Simulation summary

formula	space group	case	functional	remark	electron affinity [eV]
Sr2MgRhO6(0 0 1)	I4/m, no. 87	terminated by Sr2O2 over MgRhO4, from the bulk band edges	DFT-r2SCAN	-	4.2
BaLa2Te4(0 0 1)	Cmcm, no. 63	terminated by Te over La, from the bulk band edges	r²SCAN+rVV10	-	4.1
Cu2CdSnSeS3	Cm	(20-1) surface, ending in Cu2SeS over CdSnS2, from the bulk band edges	DFT-HSE06	-	5.2
Ba2Cu3VS6(0 0 1)	C2/c, no. 15	terminated by Cu over S, from the bulk band edges	DFT-r2SCAN	-	3.7
Sr6Co5O15	C2	(001) surface, ending in O over SrCo, from the bulk band edges	r²SCAN+U	-	3.1
ScIn(BO3)2(01-12)	R-3, no. 148	terminated by half a layer of O over half a layer of B2O2, half a layer of O and ScIn, from the bulk band edges	DFT-r2SCAN	-	3.4
Cu2HgO4(1 0 5)	I41/amd, no. 141	terminated by Cu (out of 3 Cu) over 2 O (out of HgO3) and Cu, from the bulk band edges	DFT-r2SCAN	-	6.4
C8H40N4O16P4(0 1 0)	P21/c, no. 14	terminated by H over H, CH (out of CH3), O (out of PO), H (out of H2N), O, HN (out of H2N), P (out of PO), 2 H (out of CH3), CHO and O, from the bulk band edges	r²SCAN+rVV10	-	0.0
alpha-RuP4	P21/c	(111) surface, ending in P over 2 P, P and 2 Ru, from the bulk band edges	DFT-HSE06	-	4.1
Mg3BiSb(01-11)	P3m1, no. 156	terminated by Sb over Mg, from the bulk band edges	DFT-HSE06	-	4.6
Al2SnTe(0 0 1)	I-42d, no. 122	terminated by half a layer of Al over SnTe, from the bulk band edges	DFT-HSE06	-	3.8
Ag2InGaTe2Se2(1 1 0)	C2, no. 5	terminated by Ag over Te, from the bulk band edges	r²SCAN+rVV10	-	4.7
huntite-type NdFe3(BO3)4(11-23)	-	terminated by O over 2 O, O and Nd, from the bulk band edges	r²SCAN+U	4f levels left out	4.3
La5MgRe3O16(0 0 1)	P-1, no. 2	terminated by half a layer of La over O, from the bulk band edges	DFT-r2SCAN	-	3.7
alpha-MnF4(1 0 1)	-	terminated by 2 F (out of 3 F) over F, F (out of 3 F) and Mn, from the bulk band edges	DFT-HSE06	-	7.7
CsCN7(1 1 1)	P212121, no. 19	terminated by N (out of CsN2) over N (out of CN2), N, half a layer of N, N, half a layer of N and N, from the bulk band edges	DFT-r2SCAN	-	2.6